Computed values

- c-Si (Fd-3m) at a substitutional Mn doping level of 3.9×10²⁰ cm⁻³ (atomic fraction 0.781%), periodic array of neutral dopants, at the undoped r2SCAN lattice, no spin-orbit coupling: LAK on r2SCAN geometries (remark: not checked against measurements; the valence band edge is ill-defined) average minority-spin Mn d-level energy in the conduction band above the valence-band edge 1.86 eV, E_min − E_VBM of the minority-spin Mn d level in the conduction band 1.22 eV, top of the minority-spin Mn d level in the conduction band above the valence band edge 2.26 eV, occupancy of the minority-spin Mn d level in the conduction band 0.0 %, percentage of the minority-spin Mn d level in the conduction band residing on the Mn atom 43 %